HSE06 on r2SCAN geometries predicts that an O atom (bonded to 2 In, 1 Ga and 1 Zn; 2.77 Å from the defect) at an O vacancy (charge 0; the missing O was bonded to 2 In and 1 Zn; nearest metals Zn at 1.7 Å, In at 1.8 Å, In at 2.3 Å, Ga at 3.2 Å and Ga at 3.2 Å) in amorphous InGaZnO4 (cooled at 270 K/ps) (remark: such values missed their lab check; a learned potential made the glass) has an oxygen-17 quadrupolar coupling C_Q of -3.00 MHz.